compound; symmetry; case; method; result
Hf₆CuGa₂; P6̄2m, no. 189; Si_{Ga} defect, 1/6 substitution; DFT-r2SCAN; "a-axis lattice constant 7.674 Å; unit-cell parameter c 3.400 Å; average distance from the dopant site to its 9 nearest neighbors 2.836 Å; change in average atomic volume -0.557 %"
wolframite-type zinc molybdenum oxide; -; Ge_{Mo} defect, 1/4 substitution; DFT-HSE06; "a-axis lattice constant 4.677 Å; lattice parameter b 5.750 Å; unit-cell parameter c 4.892 Å; average distance from the dopant site to its 4 nearest neighbors 1.863 Å; change in average atomic volume -0.274 %"
Rb₂CdCl₂Br₂; I4/mmm, no. 139; -; DFT-HSE06; "a-axis lattice constant 5.296 Å; unit-cell parameter c 17.04 Å; mass density 3.572 g/cm3; average nearest-neighbour interatomic distance 2.910 Å; Rb–neighbour distance averaged over the 9 closest atoms 3.622 Å"
PdGa₅; I4/mcm, no. 140; Ni_{Pd} defect, 1/4 substitution; DFT-r2SCAN; "a-axis lattice constant 6.390 Å; unit-cell parameter c 9.844 Å; average distance from the dopant site to its 10 nearest neighbors 2.573 Å; change in average atomic volume -1.895 %"
Sr₂ScPd₇P₃; I4̄m2, no. 119; -; DFT-r2SCAN; "a-axis lattice constant 4.161 Å; unit-cell parameter c 26.84 Å"
Rh₄SiP; R3̄m, no. 166; Cl_{P} defect, 1/4 substitution; DFT-r2SCAN; "a-axis lattice constant 3.936 Å; unit-cell parameter c 19.14 Å; average distance from the dopant site to its 8 nearest neighbors 2.408 Å; change in average atomic volume 0.783 %"
VMoO₅ (vanadyl molybdate); P4/n, no. 85; Gd_{Mo} defect, 1/4 substitution; DFT-PBEsol; "a-axis lattice constant 6.657 Å; unit-cell parameter c 4.351 Å; average distance from the dopant site to its 4 nearest neighbors 2.151 Å; change in average atomic volume 0.528 %"
La₆MoO₁₂; R3̄, no. 148; -; DFT-HSE06; "a-axis lattice constant 10.26 Å; unit-cell parameter c 9.916 Å"
TiSi₃O₈; C2, no. 5; -; DFT-PBEsol; "a-axis lattice constant 7.425 Å; lattice parameter b 7.435 Å; unit-cell parameter c 7.374 Å"
Y₂ScGa₂; P4/mbm, no. 127; -; DFT-r2SCAN; "a-axis lattice constant 7.497 Å; unit-cell parameter c 4.241 Å"
orthorhombic cadmium orthostannate; -; P_{Sn} defect, 1/4 substitution; DFT-r2SCAN; "a-axis lattice constant 5.570 Å; lattice parameter b 9.884 Å; unit-cell parameter c 3.141 Å; average distance from the dopant site to its 6 nearest neighbors 1.778 Å; change in average atomic volume -2.642 %"
chalcopyrite copper gallium selenide; -; C_{Se} defect, 1/20 substitution; DFT-r2SCAN; "a-axis lattice constant 5.562 Å; unit-cell parameter c 10.96 Å; average distance from the dopant site to its 4 nearest neighbors 1.936 Å; change in average atomic volume -2.830 %"
InGa₄BP₆; P1, no. 1; Pb_{Ga} defect (site 1 of 4), 1/8 substitution; DFT-r2SCAN; "a-axis lattice constant 3.935 Å; lattice parameter b 6.590 Å; unit-cell parameter c 10.20 Å; average distance from the dopant site to its 4 nearest neighbors 2.671 Å; change in average atomic volume 4.578 %"
InGa₅As₅Sb; Pm, no. 6; -; DFT-r2SCAN; "a-axis lattice constant 7.132 Å; lattice parameter b 4.118 Å; unit-cell parameter c 10.08 Å"
H2VSeO5; P-1; -; rVV10; "a-axis lattice constant 5.864 Å; lattice parameter b 6.096 Å; unit-cell parameter c 6.373 Å"
Cu₂AsO₄; I4₁/amd, no. 141; Sn_{As} defect, 1/4 substitution; DFT-r2SCAN; "a-axis lattice constant 5.680 Å; unit-cell parameter c 9.922 Å; average distance from the dopant site to its 4 nearest neighbors 1.980 Å; change in average atomic volume 0.663 %"
Ga₇PAs₂Sb₄; Cm, no. 8; S_{As} defect (site 2 of 2), 1/6 substitution; DFT-r2SCAN; "a-axis lattice constant 7.261 Å; lattice parameter b 4.202 Å; unit-cell parameter c 23.92 Å; average distance from the dopant site to its 4 nearest neighbors 2.541 Å; change in average atomic volume 0.352 %"
MgHg₃Se₄; P4̄3m, no. 215; Bi_{Se} defect, 1/16 substitution; DFT-r2SCAN; "a-axis lattice constant 6.159 Å; average distance from the dopant site to its 4 nearest neighbors 2.807 Å; change in average atomic volume 1.532 %"
Zr₃Pt₄; R3̄, no. 148; -; DFT-r2SCAN; "a-axis lattice constant 12.61 Å; unit-cell parameter c 5.552 Å"
MgZn₂Se₂Te; Imm2, no. 44; -; DFT-HSE06; "a-axis lattice constant 4.180 Å; lattice parameter b 12.68 Å; unit-cell parameter c 5.930 Å; mass density 4.655 g/cm3; average nearest-neighbour interatomic distance 2.519 Å; minimum atomic pair distance r_min 2.470 Å"
Ta₂W₄CN₅; P3m1, no. 156; Ti_{W} defect (site 1 of 4), x_Ti = 25%; DFT-r2SCAN; "a-axis lattice constant 2.908 Å; unit-cell parameter c 17.02 Å; average distance from the dopant site to its 6 nearest neighbors 2.231 Å; change in average atomic volume -0.215 %"
AgBC4N4; P-43m; Hf substituting for Ag, 1 in 4; DFT-r2SCAN; "a-axis lattice constant 5.701 Å; average distance from the dopant site to its 4 nearest neighbors 2.072 Å; change in average atomic volume -2.205 %"
Ti6AuAs2; P31m; -; DFT-r2SCAN; "a-axis lattice constant 7.027 Å; unit-cell parameter c 3.483 Å"
MgCd₃Hg₃S₇; P1, no. 1; Sb_{Hg} defect (site 1 of 3), 1/6 substitution; DFT-r2SCAN; "a-axis lattice constant 4.148 Å; lattice parameter b 9.216 Å; unit-cell parameter c 10.30 Å; average distance from the dopant site to its 4 nearest neighbors 2.650 Å; change in average atomic volume 1.326 %"